Calculated properties

formula & system & functional & remark & thermochemical threshold at 0 K [eV] \\
\hline
electron-induced ion-pair dissociation of gaseous HfCl$_{3}$(NH$_{3}$) into NH$_{3}$⁺ and HfCl$_{3}$⁻ & - & CCSD(T)//ωB97X-D3(BJ) & not checked against measurements & 9.69 \\
the gas-phase dissociative electron attachment e⁻ + TiCl2(OH) → TiCl(OH) + Cl⁻ & - & B2GP-PLYP-D3(BJ)//ωB97X-D3(BJ) & not checked against measurements & 1.16 \\
the gas-phase dissociative ionization e⁻ + EtOH → CH2OH⁺ + CH3 + 2 e⁻ & parent molecule: ethanol & B2GP-PLYP-D3(BJ)//ωB97X-D3(BJ) & this method's mean absolute error is over its lab check's limit & 11.10 \\
gas-phase ion-pair formation e⁻ + Si(nPr)(OMe)3 → Si(nPr)(OMe)2⁺ + OCH3⁻ + e⁻ & - & PBE0-D3(BJ)//ωB97X-D3(BJ) & not checked against measurements & 9.37 \\
gas-phase dissociative ionization e⁻ + SnCl(NMe2) → Sn(NMe2) + Cl⁺ + 2 e⁻ & - & B2GP-PLYP-D3(BJ)//ωB97X-D3(BJ) & not checked against measurements & 17.00 \\
gas-phase dissociative electron attachment e⁻ + Ni(EtCp)F → Ni(EtCp)⁻ + F & - & B2GP-PLYP-D3(BJ)//ωB97X-D3(BJ) & not checked against measurements; a ground state's spin is unsure & 4.00 \\
O⁻ + SeCl$_{2}$⁺ ion-pair channel of gas-phase SeOCl$_{2}$ under electron impact & - & ωB97M-V//ωB97X-D3(BJ) & not checked against measurements & 11.31 \\
gas-phase DEA channel GeH$_{3}$(SH) + e⁻ → GeH$_{3}$⁻ + SH & - & B2GP-PLYP-D3(BJ)//ωB97X-D3(BJ) & not checked against measurements & 1.75 \\
electron-induced ion-pair dissociation of gaseous SnCl$_{2}$(NH$_{3}$) into NH$_{3}$⁺ and SnCl$_{2}$⁻ & - & ωB97M-V//ωB97X-D3(BJ) & not checked against measurements & 9.43 \\
gas-phase dissociative ionization e⁻ + WCpH → WH⁺ + Cp + 2 e⁻ & - & B2GP-PLYP-D3(BJ)//ωB97X-D3(BJ) & not checked against measurements & 12.36 \\
the gas-phase dissociative ionization e⁻ + InMe(OSiH3) → InMe⁺ + SiH3O + 2 e⁻ & - & PBE0-D3(BJ)//ωB97X-D3(BJ) & not checked against measurements & 9.98 \\
the gas-phase dissociative ionization e⁻ + Si(NEt2)(OMe)3 → Si(OMe)3 + NEt2⁺ (rearranged) + 2 e⁻ & - & ωB97M-V//ωB97X-D3(BJ) & not checked against measurements & 9.53 \\
the gas-phase dissociative ionization e⁻ + AlMe2Ph → AlMe2⁺ + Ph + 2 e⁻ & - & ωB97M-V//ωB97X-D3(BJ) & not checked against measurements & 10.12 \\
gas-phase dissociative electron attachment e⁻ + BF3(SMe2) → BF2(SMe2) + F⁻ & - & PBE0-D3(BJ)//ωB97X-D3(BJ) & not checked against measurements & 3.74 \\
dissociation of an isolated SnF$_{4}$(PH$_{3}$) molecule into SnF$_{3}$(PH$_{3}$) and F⁻ upon capture of a free electron & - & r2SCAN-D4//ωB97X-D3(BJ) & not checked against measurements & 1.35 \\
the gas-phase dissociative ionization e⁻ + C2HF3 → C2F3 + H⁺ + 2 e⁻ & parent molecule: trifluoroethylene & ωB97M-V//ωB97X-D3(BJ) & - & 18.50 \\
gas-phase dissociative electron attachment e⁻ + Hf(SiMe3)Cl3 → HfCl3 + SiMe3⁻ & - & B2GP-PLYP-D3(BJ)//ωB97X-D3(BJ) & not checked against measurements & 2.03 \\
gas-phase electron-impact dissociative ionization Si(SiCl$_{3}$)Cl$_{2}$ + e⁻ → Cl⁺ + Si(SiCl$_{3}$)Cl + 2e⁻ & - & PBE0-D3(BJ)//ωB97X-D3(BJ) & not checked against measurements & 16.58 \\
gas-phase electron-impact dissociative ionization GeClI + e⁻ → I⁺ + GeCl + 2e⁻ & - & ωB97M-V//ωB97X-D3(BJ) & not checked against measurements & 12.97 \\
the gas-phase ion-pair formation e⁻ + AlBr3(thf) → AlBr3⁻ + THF⁺ + e⁻ & thf: tetrahydrofuran & ωB97M-V//ωB97X-D3(BJ) & not checked against measurements & 9.36 \\
gas-phase dissociative electron attachment e⁻ + Si(NMe2)2(OMe) → Si(NMe2)2 + OCH3⁻ & - & PBE0-D3(BJ)//ωB97X-D3(BJ) & not checked against measurements & 1.48 \\
the gas-phase ion-pair formation e⁻ + Mo(O)H2 → Mo(O)H⁺ + H⁻ + e⁻ & - & r2SCAN-D4//ωB97X-D3(BJ) & not checked against measurements & 10.24 \\
gas-phase electron-impact dissociative ionization GaH$_{2}$Cl + e⁻ → Cl⁺ + GaH$_{2}$ + 2e⁻ & - & PBE0-D3(BJ)//ωB97X-D3(BJ) & not checked against measurements & 17.48 \\
appearance of Cl⁺ from gaseous MoCl(CO)4 under electron impact (co-products: Mo(CO)4 + 2 e⁻) & - & ωB97M-V//ωB97X-D3(BJ) & not checked against measurements & 16.25 \\